Computed values

MACE-MPA-0 (machine-learned potential) gives AsB3Bi4In2 (R3m) (remark: without LO-TO splitting) a highest zone-center phonon frequency of 491 cm⁻¹.
r2SCAN predicts that AgBaBiSe3 (P21/m) (remark: without LO-TO splitting) has a highest zone-center phonon frequency of 160 cm⁻¹.
vdW-DF3-opt1 gives ZrAgGa2 (P4/mmm) (at 6 GPa) a volume of 16.5 Å³ per atom.
r2SCAN predicts that LiO4RbW (I-4) (uniaxially strained by -1.2% along [001]) has an energy relative to the unstrained cell of 0.196 meV/atom and a uniaxial stress, positive in tension of -0.297 GPa.
vdW-DF-cx predicts that PoGa2S4 (I4/m) (+3.6% biaxial strain in the (001) plane) has a calculated band gap of 1.58 eV.
r2SCAN predicts that OSc2 (I41/amd) has a resistivity times mean free path, ρλ (along c) of 20.64 10⁻¹⁶ Ω m².
LDA predicts that BaSrNb2O6 (Fm-3m) (at 7.5 GPa) has a volume of 12.4 Å³ per atom.
r2SCAN gives Ag2MnPbSe4 (I-42m) a formation energy of -0.38 eV per atom.